Calculated properties

When a (11-20) slab of ordered PbS0.5Se0.5 (R-3m, no. 166) (4.2-Å-thick slab) is calculated with SevenNet-0 (machine-learned potential), the surface energy is 0.15 J/m².

When bulk AlP (zincblende, F-43m) is measured, the smallest direct gap is 3.63 eV (at zone centre, extrapolated to 0 K). When the (11-20) surface of wurtzite AlP (P63mc) (15.5 Å film) is calculated with rSCAN, the theoretical smallest direct gap is 2.221 eV.

In the lab, FeB (Pnma) shows a saturation moment per atom of 0.56 μB (extrapolated to 0 K). When beta-iron monoboride (Pnma, no. 62) is calculated with r2SCAN, the net magnetic moment is 0.92 μB per atom.

When a neutral vacancy on the Al sublattice (V_Al) (site 3 of 3) in alumina (Al2O3) (R-3, no. 148) (40-atom simulation cell) is calculated with r2SCAN, the net spin moment of the cell is 3 μB and the largest spin moment on one atom is 0.576 μB.

We ran HSEsol on a (11-20) slab of ordered Mg0.5Cd0.5S (R3m, no. 160) (8.1-Å-thick slab) and found that its theoretical smallest direct gap is 3.380 eV.

We ran r2SCAN on a (0 1 0) slab of NbTa2CN2 (Amm2, no. 38) (13.8-Å-thick slab) and found that its theoretical band gap is 0.00 eV.

When a (11-20) slab of ordered Hg0.5Cd0.5Se0.5Te0.5 (R3m, no. 160) (9.1-Å-thick slab) is calculated with PBE, the mean distance to the nearest neighbour is 2.694 Å, the distance between the film's outermost nuclei is 7.666 Å and the shortest distance between two atoms is 2.632 Å.

We ran r2SCAN+rVV10 on a nanosheet of Bi4Sb2Te9 and found that its ionization potential is 5.37 eV.